Compound & Space group & Case & Method & Remark & Result \\
\hline
cubic Sc4P3N & Pm-3m, cubic & - & DFT-r2SCAN & - & density 3.484 g/cm³; mean distance to the nearest neighbour 2.576 Å; lattice constant a 5.151 Å; mean distance from N to its 6 nearest neighbours 2.576 Å; mean distance from P to its 6 nearest neighbours 2.576 Å \\
monoclinic Ba2N2H & C2/c, monoclinic & - & vdW-DF2 & - & lowest optical phonon at the zone centre (negative if imaginary) 60.08 cm⁻¹ \\
orthorhombic ScSbO4 & Cmmm, orthorhombic & - & WC & - & hole mass (harmonic mean over directions) 1.611 m_e \\
orthorhombic Hf2Ti2CN & Cmmm, orthorhombic & - & DFT-r2SCAN & - & phonon-limited resistivity at 300 K 28.1 μΩ cm \\
W2Ru3Ag3 & Amm2 & on the lattice of W2Ru3Ir3 & DFT-PBEsol & - & electron-phonon coupling constant λ 0.375; electrons' mean free path at 300 K 4.909 nm \\
hexagonal ZrNi2Ag3 & P6/mmm, hexagonal & - & PET-OMat-S (machine-learned potential) & - & bulk modulus 121 GPa \\
monoclinic YSc3O8 & Cm, monoclinic & -1.6% biaxial strain in the (010) plane & DFT-r2SCAN & - & static dielectric constant 12.6 \\
rhombohedral Mo2Ru4IrAl & R-3m, rhombohedral & - & MACE-MPA-0 (machine-learned potential) & without LO-TO splitting & highest zone-center phonon frequency 420 cm-1 \\
hexagonal WTi5C6 & P-6m2, hexagonal & - & SevenNet-l3i5 (machine-learned potential) & - & volume 10.5 Å³/atom \\
rhombohedral Pb2CdSn2S5 & R-3m, rhombohedral & +1.5% biaxial strain in the (0001) plane, other dimensions held & PET-MAD-S 1.6 (machine-learned potential) & - & lowest optical phonon at the zone centre (negative if imaginary) -35.30 cm⁻¹ \\
trigonal AlBP2 & P3m1, trigonal & at 1.5 GPa & DFT-r2SCAN & - & change in volume -1.327 % \\
orthorhombic Ti3Al & Pmmn, orthorhombic & - & DFT-PBEsol & - & density of states within about 0.2 eV of the Fermi level 0.936 states/eV per atom \\
hexagonal PdIn & P6/mmm, hexagonal & - & DFT-PBEsol & - & lowest optical phonon at the zone centre (negative if imaginary) 63.59 cm⁻¹; resistivity from phonons at 300 K (in the basal plane) 28.31 μΩ cm; resistivity from phonons at 300 K (along c) 4.115 μΩ cm; electron-phonon coupling constant λ 0.273; electrons' mean free path at 300 K 15.26 nm \\
LaPdSi & P-6m2 & +2.4% uniaxial strain along [1-100], other dimensions held & AM05 & - & density of states within about 0.2 eV of the Fermi level 0.822 states/eV per atom; mean Fermi velocity 3.546 10⁵ m/s; energy relative to the unstrained cell 5.684 meV/atom; uniaxial stress, positive in tension 3.408 GPa \\
BaCaBeSb2 & Cmc21 & +0.8% biaxial strain in the (100) plane & PET-OMat-S (machine-learned potential) & - & lowest optical phonon at the zone centre (negative if imaginary) 51.39 cm⁻¹ \\
monoclinic BaSr3H6Br2 & Cm, monoclinic & - & DFT-r2SCAN & - & static dielectric constant 11.1 \\